hexagonal gallium nitride, Sn(Ga)-Li(Ga) complex, charge 0, spin 1/2, about C1 symmetry, nucleus: Sn with 4 N at 2.00 to 2.08 Å, part of the defect, 4.67 Å from the atom with the most spin by HSE (remark: the isotropic part lacks core polarization) -> principal ¹¹⁹Sn hyperfine value (smallest in size) 8.02 MHz, principal ¹¹⁹Sn hyperfine value (middle in size) 10.2 MHz, principal ¹¹⁹Sn hyperfine value (largest in size) 10.6 MHz
α-quartz silica, Sn(Si)-S(O) complex, charge +3, spin 1/2, about C1 symmetry, nucleus: Sn with 3 O at 1.91 to 2.24 Å and 1 Si at 2.62 Å, part of the defect, 3.54 Å from the atom with the most spin by HSE (remark: the isotropic part lacks core polarization) -> principal ¹¹⁹Sn hyperfine value (smallest in size) -0.75 MHz, principal ¹¹⁹Sn hyperfine value (middle in size) -1.17 MHz, principal ¹¹⁹Sn hyperfine value (largest in size) -6.39 MHz